Formula, Space group, Case, Theory, Remark, Result
alpha-quartz silicon dioxide, -, "complex of Si-site Mg and H in an interstitial position, total magnetic moment 0 μB for q = +1 and 1 μB for q = 0, metastable configuration at q = 0", HISS, it has rearranged away from the named sites; a lower electronic state was found; one vibration describes it poorly; such values missed their lab check, "dimensionless Huang–Rhys coupling constant S for the defect relaxing in charge state +1 from its charge 0 geometry 69; ħΩ (charge +1, +1/0 configuration coordinate) 53 meV; dimensionless Huang–Rhys coupling constant S for the defect relaxing in charge state 0 from its charge +1 geometry 350; ħΩ (charge 0, +1/0 configuration coordinate) 15 meV"
bare C54-TiSi2(001), -, "reaction MoO2Cl2 → MoO2Cl2* (between the inhibitors) at a full inhibitor layer of pyridine (bound by pyridine → C5H4N* + H*; 3.8 per nm²), 1.57 nm² cell, gas at 10 Pa", transition-state theory on optB88-vdW//r2SCAN+rVV10, "not checked against measurements; a lower path may exist; from a constrained structure, not a true saddle; the adsorbed precursor is ionized, so this holds only at about one per cell; the slab has a lower form; the top may be a constrained point on the way into the layer; with estimated vibrations", base-10 logarithm of the unimolecular rate constant from the adsorbed state in s⁻¹ at 400 °C 9.7
zincblende Si0.5Ge0.5, F-43m, "H in an interstitial position, an ordered alloy, charge 0, spin 1/2, about C3v symmetry, nucleus: Si with 1 H at 1.58 Å and 4 Ge at 2.39 to 2.75 Å, 2.75 Å from the atom with the most spin", r2SCAN on HSE06 geometries, this charge is never the stable one; probably depends on the cell's size; sensitive to the k-mesh, spin density integrated over the atom's Voronoi cell 0.022 electrons
gas-phase dissociation Co(CO)2(NO)(NCMe) → Co(CO)(NO)(NCMe) + CO, -, NCMe: acetonitrile, ωB97M-V//ωB97X-D3(BJ), not checked against measurements; spin-contaminated, "bond strength (BDE, 0 K) 1.03 eV"
bare Mo(110), -, "Si atom (in SiH; bonded to H, and to 4 Mo of the surface) of the adsorbed product of the step SiH2* → SiH* + H* (earlier: SiH4 dissociates at its bond to H, then the fragment gives H to the face), coverage 0.89 per nm²", PBEsol ΔSCF on r2SCAN+rVV10 geometries, not checked against measurements; the product may have lower forms, "ΔBE(Si 2p3/2) vs. Si bonded to 4 H in gas-phase SiH4, after adding the work function Φ of the adsorbate-free surface -3.57 eV"
CH3N(CH)CHCN(CH3)CH3* dissociation to CH3N(CH)CHCN(CH2)CH3* + H* at the (0001) surface of cobalt, -, -, rev-vdW-DF2, this method missed its lab check, barrier height from the adsorbed reactant to the transition state 0.80 eV
gas-phase reaction Si(NiPr2)(OMe)3 → SiH(OMe)3 + iPrN=CMe2, -, -, transition-state theory on CCSD(T)//PBE0-D3(BJ), not checked against measurements, log10[k∞(200 °C)/s⁻¹] -20.1; log10[k∞(300 °C)/s⁻¹] -14.4; log10[k∞(400 °C)/s⁻¹] -10.3
gas-phase ion-pair formation e⁻ + SiH3(tBu) → SiH2(tBu)⁺ + H⁻ + e⁻, -, -, PBE0-D3(BJ)//ωB97X-D3(BJ), not checked against measurements, thermochemical threshold Eth(0 K) 10.02 eV
"freestanding (010)-oriented Hf0.5Zr0.5O2 thin film 8 cation layers thick, cut from the ferroelectric orthorhombic Pca2_1 phase", -, "c-axis polarization, plane-by-plane Hf/Zr alternation, top and bottom each with 2 × (2 F in place of one O) per 27 Å² cell", r2SCAN+rVV10, not checked against measurements, "d_1,2 (cation layers numbered from the surface, mean of both surfaces) 2.554 Å; d_2,3 (cation layers numbered from the surface, mean of both surfaces) 2.658 Å; d_3,4 (cation layers numbered from the surface, mean of both surfaces) 2.375 Å; d_4,5 (cation layers numbered from the surface, mean of both surfaces) 2.690 Å"
the MnP-type NiSi(010) / 7 atomic planes of Ta-terminated rock-salt TaN(111) / MnP-type NiSi(010) junction, -, "listed from the bottom up, matched at 3:10:3 surface cells, strained by up to 2.3%, each crystal's close-packed rows turned from the last one's by 7° then 7°", r2SCAN + Landauer transport, this method missed its lab check on sharp joins of pure metals; an idealized interface; a lower structure may exist, ASR (area-specific resistance) 3.49 fΩ m²; mean electron reflection probability 65.8 %; Landauer conductance per unit area 0.1887 ×10¹⁵ S/m²
CH3C(CH)C(CH)CH3* dissociation to CH3C(C)C(CH)CH3* + H* at the (10-11) surface of ruthenium, -, -, optB88-vdW//rev-vdW-DF2, not checked against measurements, ΔEr (each adsorbed species calculated separately) -0.59 eV
amorphous phase of InGaZnO4 (270 K/ps quench), -, "Zn atom (bonded to 6 O; to 5 O without the defect; 2.98 Å from the defect) at interstitial H (charge -1; as H on metal; nearest metals Ga at 1.6 Å, Ga at 2.2 Å, In at 2.2 Å, Ga at 2.8 Å and Zn at 3.0 Å)", DFT (r2SCAN), "not checked against measurements; a learned potential made the glass; usually not the lowest form at this charge; without the cell's charged background, about 0.2 eV higher per unit of positive charge; with the core hole its sign may differ", "Zn 1s binding energy shift without final-state effects, relative to the Zn average in the defect-free film -0.46 eV; initial-state chemical shift of the Zn 1s XPS binding energy from the same atom's defect-free value -0.15 eV"
"Si(100)-(2×1), with one OH and one H on each dimer, and every OH on the same side of the row", -, "reaction O-H* + O-Si(SiCl3)Cl2* → (O)2Si(SiCl3)Cl* + HCl (later ligand exchange; following O-H* + Si2Cl6 → O-Si(SiCl3)Cl2* + HCl; the grafted Si is bonded to one O of the surface; SiCl3 = trichlorosilyl), 1.18 nm² cell", rev-vdW-DF2//r2SCAN+rVV10, not checked against measurements, "ΔEr at the best site identified, products at infinite separation 0.45 eV"
antipolar orthorhombic (Pbca) Hf0.5Zr0.5O2 with Zn on 6.25% of the cation sites and compensating vacancies on 3.12% of the O sites, -, "stress-free, one quasi-random Hf15Zr15Zn2O62 cell", DFT (LDA), not checked against measurements, pseudocubic short-axis length 4.959 Å; second-longest pseudocubic lattice parameter 5.035 Å; maximum pseudocubic lattice parameter 5.177 Å
bare AlN(10-10), -, "Cl atom (bonded to Al, and to Al of the surface; one of 2 alike) of intact adsorbed AlCl3, coverage 1.08 per nm²", PBEsol ΔSCF on r2SCAN+rVV10 geometries, "its lab check passed, but had no case like this; at best metastable, as a reacted form is lower", Cl 2p3/2 XPS peak position on a binding-energy scale zeroed at the adsorbate-free surface's vacuum level and calibrated with one measured line 204.31 eV
gaseous OsF5⁻, -, anion of: osmium pentafluoride, ωB97M-V//ωB97X-D3(BJ), -, GS spin multiplicity 5
isolated neutral Mg–Hf atom pair, -, lowest of the calculated electronic states, scalar-relativistic r2SCAN, -, gap from the lowest to the next electron configuration found with the atoms 0.7 Å apart 0.99 eV; gap from the lowest to the next electron configuration found with the atoms 0.8 Å apart 0.84 eV; gap from the lowest to the next electron configuration found with the atoms 0.9 Å apart 0.13 eV; gap from the lowest to the next electron configuration found with the atoms 1 Å apart 0.46 eV; gap from the lowest to the next electron configuration found with the atoms 1.1 Å apart 0.92 eV; gap from the lowest to the next electron configuration found with the atoms 1.2 Å apart 0.63 eV
amorphous In-Zn oxide (In:Zn = 1:2), -, "O atom (neighbours Zn at 1.99 Å (which has 4 O), Zn at 1.99 Å (4 O), Zn at 1.99 Å (4 O), In at 2.28 Å (6 O); H at 2.17 Å; 2.17 Å from the defect) at interstitial H (charge 0; as H on metal; nearest metals Zn at 1.7 Å, In at 2.0 Å, Zn at 2.3 Å, In at 2.8 Å and In at 2.9 Å)", LAK on r2SCAN geometries, a learned potential made the glass; the structure isn't a minimum in HSE06; this form is never the stable one in HSE06, isotropic ¹⁷O hyperfine constant a_iso -44.0 MHz; smallest-magnitude principal value of the ¹⁷O hyperfine tensor -18.0 MHz; ¹⁷O hyperfine principal value (intermediate in magnitude) -18.0 MHz; ¹⁷O hyperfine tensor eigenvalue of greatest magnitude -98.0 MHz
ZnMe2 adsorbed on bare bixbyite In2O3(111), -, "coverage 0.56 per nm², reacted: split into ZnCH3 (on O) and CH3 (on O), 1 Zn-C bond opened", RPBE-D3//r2SCAN+rVV10, "not checked against measurements; electrons probably enter the slab's conduction band, so it's sensitive to the cell and method; other products may be lower", "energy of reactive adsorption from the gas phase, negative for exothermic adsorption -1.86 eV"
"amorphous Si3N4 (NH2: 4.3 nm⁻², NH: 4.3 nm⁻²)", -, "surface N atom (bonded to 2 H and Si, and to Al of the adsorbate; 0.9 Å below the adsorbate-free surface's top heavy atom) beside intact adsorbed AlMe3, 0.86 nm⁻² coverage", r2SCAN on r2SCAN+rVV10 geometries, "one small patch, and a learned potential made the glass; the surface is metastable, as it has a lower form", "Bader effective charge of nitrogen in the ground state -1.68 e; N Bader charge (core-hole state, incl. hole charge) -1.50 e"
an O vacancy near the interface of amorphous Al2O3 on amorphous InGa3Zn2O8, -, "0.8 Å into the amorphous InGa3Zn2O8 from interface 2, total charge 0, reaction: the O vacancy + H2 → 2 H on its cations", hybrid DFT (HSE06), one path at one site in one model; not checked against measurements, "back-reaction barrier, Eb,rev 1.45 eV"
"thermal atomic layer deposition of Rh on the (111) face of rhodium from (η4-buta-1,3-diene)(η5-cyclopentadienyl)rhodium(I) and then HCOOH", -, "doses: 10 Pa for 2 s then 100 Pa for 10 s, with 5 s purges", a mean-field microkinetic model on optB88-vdW//rev-vdW-DF2 (worse than guessing on published processes), "this model missed its lab check; the precursor already loosens a ligand as it lands; the model has no sink for the precursor's carbon, so any that stays limits growth; no growth of Rh, with solid C favoured; that may be false, as this functional puts deposition too far uphill", "net GPC (Rh, 200 °C) 0.00 atoms/nm²; net GPC (Rh, 400 °C) 0.14 atoms/nm²"
"HfO2 (amorphous, 6.7 surface OH per nm²)", -, "C atom (in C4H10Al; bonded to 3 H and C; one of 2 alike) of the adsorbed product of the step O-H* + AlEt3 → O-AlEt2* + C2H6, 0.84 nm⁻² coverage", r2SCAN ΔSCF on r2SCAN+rVV10 geometries, "its lab check passed, but had no case like this; one small patch, and a learned potential made the glass; the product may have lower forms", C 1s XPS peak position on a binding-energy scale zeroed at the adsorbate-free surface's vacuum level and calibrated with one measured line 288.87 eV
gas-phase reaction As(NHtBu)3 → As(NH2)(NHtBu)2 + Me2C=CH2, -, -, transition-state theory on ωB97M(2)//PBE0-D3(BJ), not checked against measurements, log10[k∞(200 °C)/s⁻¹] -17.8; log10[k∞(300 °C)/s⁻¹] -12.3; log10[k∞(400 °C)/s⁻¹] -8.5